First-principles data

1. gaseous tmeda, 10 Pa in 100 Pa of N2, tmeda: tetramethylethylenediamine: unimolecular rate theory on ωB97M-V//PBE0-D3(BJ) (remark: this method missed its lab check on main-group rates) upper bound on the total one-step unimolecular decomposition rate constant, as log10(k/s⁻¹), at 100 °C -20.4, upper bound on the total one-step unimolecular decomposition rate constant, as log10(k/s⁻¹), at 200 °C -11.6, upper bound on the total one-step unimolecular decomposition rate constant, as log10(k/s⁻¹), at 300 °C -5.9, upper bound on the total one-step unimolecular decomposition rate constant, as log10(k/s⁻¹), at 400 °C -1.8, lower bound on decomposition temperature T$_{dec}$, defined by a total one-step unimolecular rate of 0.01 s⁻¹ 395 °C
2. gas-phase reaction RuO4 + Si(OH)(OSiH3)3 → RuO3(OSi(OSiH3)3)(OH), second reactant: a molecular model of a lone silanol; surface modeled: silica: transition-state theory with Eckart tunneling on r²SCAN-D4//ωB97X-D3(BJ) (remark: not checked against measurements) log10 of the high-pressure-limit rate constant (cm³ molecule⁻¹ s⁻¹) at 100 °C -28.6, log10 of the high-pressure-limit rate constant (cm³ molecule⁻¹ s⁻¹) at 200 °C -25.8, log10 of the high-pressure-limit rate constant (cm³ molecule⁻¹ s⁻¹) at 300 °C -24.0, log10 of the high-pressure-limit rate constant (cm³ molecule⁻¹ s⁻¹) at 400 °C -22.7
3. gaseous Hf(SH)4⁺, doublet, cation of: tetrakis(sulfanyl)hafnium: ωB97X-D3(BJ) Hirshfeld atomic charge of Hf 0.67 e, least positive Hirshfeld charge on one sulfanyl ligand -0.01 e, most positive Hirshfeld charge on one sulfanyl ligand 0.17 e, Hirshfeld spin population ρ$_{spin}$(Hf) -0.02, lowest Hirshfeld spin population on one sulfanyl ligand 0.01, highest Hirshfeld spin population on one sulfanyl ligand 0.50
4. wurtzite GaN with Er on 16.7% of the cation sites, stress-free, one quasi-random Ga40Er8N48 cell: r²SCAN+rVV10 average Z*$_{Born}$(Ga) for directions perpendicular to c 2.67 e, mean c-axis Born effective charge of Ga 2.78 e, average Z*$_{Born}$(Er) for directions perpendicular to c 3.01 e, mean c-axis Born effective charge of Er 3.34 e, average Z*$_{Born}$(N) for directions perpendicular to c -2.73 e, mean c-axis Born effective charge of N -2.87 e
5. gas-phase reaction BMe2 → BMe + Me: CCSD(T)//PBE0-D3(BJ) (remark: not checked against measurements) bond dissociation enthalpy at 298 K 298.0 kJ mol⁻¹
6. Si (elemental silicon) in Fd$\bar{3}$m, ordered substitutional alloy with Sb occupying 1/16 of the Si sites, cell formula Si$_{15}$Sb, SG F$\bar{4}$3m, charge 0, tensile axis [111], other σ$_{ij}$ = 0: DFT (r2SCAN) transverse strain perpendicular to the loading direction and to [1$\bar{1}$0] at 15% tensile strain -2.0 %, transverse strain perpendicular to the loading direction and to [1$\bar{1}$0] at 16.2% tensile strain -2.0 %, transverse strain perpendicular to the loading direction and to [1$\bar{1}$0] at 17.5% tensile strain -2.0 %, transverse strain perpendicular to the loading direction and to [1$\bar{1}$0] at 20% tensile strain -2.0 %
7. single Hf atom on freestanding pristine monolayer 1T-PtSe$_2$: RPBE on r²SCAN+rVV10 geometries (remark: the same calculation in r2SCAN+rVV10 missed its lab check; may not be converged) energy of the transition state for crossing the sheet, with the free atom as zero -5.41 eV
8. AlN (aluminium nitride), Mn$_{\mathrm{Al}}$, q = -1, 5 unpaired spins: DFT (r2SCAN) Mn-N bond length (3 nearest N atoms) 2.05 angstrom, Mn–N bond-stretching stiffness for each of the 3 N atoms closest to Mn 6.9 eV/Å², 4th shortest Mn–N interatomic distance 2.07 angstrom, k$_{stretch}$(Mn–N) for the 4th nearest N 5.6 eV/Å²